Simulation summary

Q: What does HSE06-D3(BJ)//r2SCAN+rVV10 give for the reaction O-H* + Ru(EtCp)2 → O-Ru(EtCp)* + EtCpH (Ru(EtCp)2 = bis(ethylcyclopentadienyl)ruthenium) at a full inhibitor layer of bis(dimethylamino)dimethylsilane (bound by SiMe2(NMe2)2 + H* → SiC4H12N* + C2H7N; 2.0 per nm²), less one molecule per cell, on β-Si3N4(0001) with 6.0 OH and 6.0 NH per nm² (1.50 nm² cell) (remark: not checked against measurements; the slab has a lower form)?
A: The reaction energy before product desorption, relative to the separated reactants is 0.39 eV and the overall reaction energy, separated reactants to separated products is 1.82 eV.

Task: estimate the rev-vdW-DF2//r2SCAN+rVV10 result for the reaction HfCp(OMe)3 → C8H13HfO3* + H* (by C-H scission; HfCp(OMe)3 = (cyclopentadienyl)trimethoxohafnium) at a full inhibitor layer of butanethiol (bound by BuSH → C4H9* + S* + ½ H2; 2.7 per nm²), less one molecule per cell, on clean (110) surface of tungsten (1.48 nm² periodic slab model) (remark: not checked against measurements).
Answer: ΔE_TS (vs. separated reactants) -0.80 eV, inhibitor-induced shift in transition-state energy (inhibited minus uninhibited surface, each at its best site) 1.87 eV and reaction energy before product desorption, relative to the separated reactants -2.19 eV

Task: estimate the r2SCAN+rVV10 result for Ti(NEtMe)4 adsorbed on bare C54-TiSi2(001) (molecular adsorption, coverage 0.64 nm⁻²) (remark: partly dissociated, with a bond stretched by over 18%; the thin slab distorts; the surface is metastable, as it has a lower form; at best metastable, as a reacted form is lower in r2SCAN+rVV10; a bond of the surface opens).
Answer: shortest adsorbate–surface Ti–Si distance 2.72 Å, shortest adsorbate–surface C–Ti distance 2.68 Å, shortest adsorbate–surface H–Ti distance 2.06 Å, shortest adsorbate–surface N–Ti distance 2.10 Å, largest Δr(Ti–N) upon adsorption 0.369 Å and largest Δr(C–H) upon adsorption 0.030 Å

Q: What does r2SCAN+rVV10 give for Cl/TiN(100) with 16.8 Cl atoms nm⁻² adsorbed on the originally clean surface (in-plane supercell area: 0.71 nm2) (remark: a rebuilt layer, which a real surface needn't reach; the slab may be too thin)?
A: The avg. Bader partial charge, added Cl on 1 Ti is -0.49 e and the ⟨d(Cl–Ti)⟩ for added Cl bonded to 1 Ti is 2.195 Å.